DFT results

Q: What does r2SCAN give for kiddcreekite Cu6SnWS8?
A: The electron density-of-states effective mass is 0.23 m_e, the N_c at 300 K is 2.7e+18 cm^-3, the energy difference between the first and second conduction bands is 0.59 eV, the effective mass (holes) is 1.1 m_e, the valence-band density-of-states effective mass is 3.4 m_e and the N_V (300 K) is 1.6e+20 cm^-3.

Q: What does r2SCAN+rVV10 give for double perovskite Cs2AgAsCl6?
A: The electron density-of-states effective mass is 0.89 m_e, the N_c at 300 K is 2.1e+19 cm^-3, the energy difference between the first and second conduction bands is 2.05 eV, the effective mass (holes) is 0.42 m_e, the valence-band density-of-states effective mass is 1.1 m_e and the N_V (300 K) is 3e+19 cm^-3.

Task: estimate the r2SCAN result for Cs2Cd2O3 (P21/c, #14).
Answer: electron density-of-states effective mass 0.23 m_e, N_c at 300 K 2.7e+18 cm^-3, energy difference between the first and second conduction bands 3.02 eV, effective mass (holes) 2.5 m_e, valence-band density-of-states effective mass 2.7 m_e and N_V (300 K) 1.1e+20 cm^-3

Task: estimate the r2SCAN result for Na2MgSiO4 (Pna21, #33).
Answer: electron density-of-states effective mass 0.46 m_e, N_c at 300 K 7.8e+18 cm^-3, energy difference between the first and second conduction bands 1.55 eV, effective mass (holes) 13 m_e, valence-band density-of-states effective mass 21 m_e and N_V (300 K) 2.4e+21 cm^-3

Task: estimate the r2SCAN+rVV10 result for C14H17N5O (P-1, #2).
Answer: electron density-of-states effective mass 10 m_e, N_c at 300 K 7.9e+20 cm^-3, energy difference between the first and second conduction bands 0.05 eV, effective mass (holes) 9.1 m_e, valence-band density-of-states effective mass 7.9 m_e and N_V (300 K) 5.6e+20 cm^-3

Q: What does r2SCAN+U give for Sr2Mn(OH)6 (P21/c, #14)?
A: The electron density-of-states effective mass is 0.43 m_e, the N_c at 300 K is 7.2e+18 cm^-3, the CB1–CB2 separation within the CBM spin channel is 1.60 eV, the effective mass (holes) is 23 m_e, the valence-band density-of-states effective mass is 12 m_e and the N_V (300 K) is 1e+21 cm^-3.

Q: What does r2SCAN+rVV10 give for C5H11ClN4O (P21)?
A: The electron density-of-states effective mass is 7.7 m_e, the N_c at 300 K is 5.4e+20 cm^-3, the energy difference between the first and second conduction bands is 0.00 eV, the effective mass (holes) is 13 m_e, the valence-band density-of-states effective mass is 8.2 m_e and the N_V (300 K) is 5.9e+20 cm^-3.

Task: estimate the r2SCAN+U result for Mn7V5O16 (P21/c, #14).
Answer: electron density-of-states effective mass 2.3 m_e, N_c at 300 K 8.7e+19 cm^-3, CB1–CB2 separation within the CBM spin channel 0.12 eV, effective mass (holes) 10 m_e, valence-band density-of-states effective mass 8.0 m_e and N_V (300 K) 5.7e+20 cm^-3

Task: estimate the r2SCAN result for LaZr3F15 (R3m, #160).
Answer: electron density-of-states effective mass 22 m_e, N_c at 300 K 2.6e+21 cm^-3, energy difference between the first and second conduction bands 0.00 eV, effective mass (holes) 23 m_e, valence-band density-of-states effective mass 15 m_e and N_V (300 K) 1.5e+21 cm^-3

Task: estimate the r2SCAN+rVV10 result for C2H7N5O4 (P21/c, #14).
Answer: electron density-of-states effective mass 17 m_e, N_c at 300 K 1.8e+21 cm^-3, energy difference between the first and second conduction bands 0.00 eV, effective mass (holes) 13 m_e, valence-band density-of-states effective mass 12 m_e and N_V (300 K) 1.1e+21 cm^-3

Task: estimate the r2SCAN result for PtSiS (Pbca, #61).
Answer: electron density-of-states effective mass 0.68 m_e, N_c at 300 K 1.4e+19 cm^-3, energy difference between the first and second conduction bands 0.22 eV, effective mass (holes) 0.49 m_e, valence-band density-of-states effective mass 1.4 m_e and N_V (300 K) 4e+19 cm^-3

Task: estimate the r2SCAN+U result for NiCrO4·H2O (C2/c, #15).
Answer: electron density-of-states effective mass 4.5 m_e, N_c at 300 K 2.4e+20 cm^-3, CB1–CB2 separation within the CBM spin channel 0.17 eV, effective mass (holes) 3.0 m_e, valence-band density-of-states effective mass 5.3 m_e and N_V (300 K) 3e+20 cm^-3

Q: What does r2SCAN give for Bi10O12(SeO4)3 (C2, #5)?
A: The electron density-of-states effective mass is 1.0 m_e, the N_c at 300 K is 2.7e+19 cm^-3, the energy difference between the first and second conduction bands is 0.18 eV, the effective mass (holes) is 5.8 m_e, the valence-band density-of-states effective mass is 10 m_e and the N_V (300 K) is 8.2e+20 cm^-3.

Q: What does r2SCAN give for Na4Ga3Si3O12Cl sodalite?
A: The electron density-of-states effective mass is 0.49 m_e, the N_c at 300 K is 8.5e+18 cm^-3, the energy difference between the first and second conduction bands is 1.78 eV, the effective mass (holes) is 18 m_e, the valence-band density-of-states effective mass is 23 m_e and the N_V (300 K) is 2.8e+21 cm^-3.

Task: estimate the r2SCAN+rVV10 result for FrCl4 (P1, #1).
Answer: electron density-of-states effective mass 5.9 m_e, N_c at 300 K 3.6e+20 cm^-3, energy difference between the first and second conduction bands 0.23 eV, effective mass (holes) 1.2 m_e, valence-band density-of-states effective mass 7.3 m_e and N_V (300 K) 5e+20 cm^-3

Q: What does r2SCAN+U+rVV10 give for Tl2CoBr4 (P21/m)?
A: The electron density-of-states effective mass is 5.4 m_e, the N_c at 300 K is 3.1e+20 cm^-3, the CB1–CB2 separation within the CBM spin channel is 0.01 eV, the effective mass (holes) is 2.6 m_e, the valence-band density-of-states effective mass is 3.6 m_e and the N_V (300 K) is 1.7e+20 cm^-3.

Q: What does r2SCAN give for Tl2Ba4O6(CO3) (Cm)?
A: The electron density-of-states effective mass is 0.67 m_e, the N_c at 300 K is 1.4e+19 cm^-3, the energy difference between the first and second conduction bands is 0.98 eV, the effective mass (holes) is 3.0 m_e, the valence-band density-of-states effective mass is 3.3 m_e and the N_V (300 K) is 1.5e+20 cm^-3.

Q: What does r2SCAN+U give for ZnFeAlO4 (Imma, #74)?
A: The electron density-of-states effective mass is 4.7 m_e, the N_c at 300 K is 2.5e+20 cm^-3, the CB1–CB2 separation within the CBM spin channel is 0.34 eV, the effective mass (holes) is 2.3 m_e, the valence-band density-of-states effective mass is 6.1 m_e and the N_V (300 K) is 3.8e+20 cm^-3.

Q: What does r2SCAN+rVV10 give for PbY2I2 (P-3m1, #164)?
A: The electron density-of-states effective mass is 1.1 m_e, the N_c at 300 K is 2.9e+19 cm^-3, the energy difference between the first and second conduction bands is 1.71 eV, the effective mass (holes) is 0.78 m_e, the valence-band density-of-states effective mass is 1.7 m_e and the N_V (300 K) is 5.4e+19 cm^-3.

Q: What does r2SCAN+rVV10 give for CsAgTeS3 (P21/c)?
A: The electron density-of-states effective mass is 3.1 m_e, the N_c at 300 K is 1.4e+20 cm^-3, the energy difference between the first and second conduction bands is 0.02 eV, the effective mass (holes) is 1.6 m_e, the valence-band density-of-states effective mass is 2.5 m_e and the N_V (300 K) is 1e+20 cm^-3.

Q: What does r2SCAN+rVV10 give for Cs2SiSe4 (C2/m, #12)?
A: The electron density-of-states effective mass is 2.9 m_e, the N_c at 300 K is 1.3e+20 cm^-3, the energy difference between the first and second conduction bands is 0.13 eV, the effective mass (holes) is 1.2 m_e, the valence-band density-of-states effective mass is 3.1 m_e and the N_V (300 K) is 1.4e+20 cm^-3.

Q: What does r2SCAN give for distrontium cuprate (Immm, #71)?
A: The electron density-of-states effective mass is 5.8 m_e, the N_c at 300 K is 3.5e+20 cm^-3, the CB1–CB2 separation within the CBM spin channel is 1.27 eV, the effective mass (holes) is 0.78 m_e, the valence-band density-of-states effective mass is 4.6 m_e and the N_V (300 K) is 2.5e+20 cm^-3.

Q: What does r2SCAN+U give for CsCdUBr6 (P312, #149)?
A: The electron density-of-states effective mass is 0.49 m_e, the N_c at 300 K is 8.7e+18 cm^-3, the CB1–CB2 separation within the CBM spin channel is 0.96 eV, the spin splitting between the conduction band edges is 0.08 eV, the valence-band density-of-states effective mass is 29 m_e and the N_V (300 K) is 3.8e+21 cm^-3.

Q: What does r2SCAN+U+rVV10 give for AgMnF4·4H2O (P21/m)?
A: The electron density-of-states effective mass is 2.8 m_e, the N_c at 300 K is 1.2e+20 cm^-3, the CB1–CB2 separation within the CBM spin channel is 0.22 eV, the spin splitting between the conduction band edges is 2.28 eV, the effective mass (holes) is 4.5 m_e and the valence-band density-of-states effective mass is 9.7 m_e.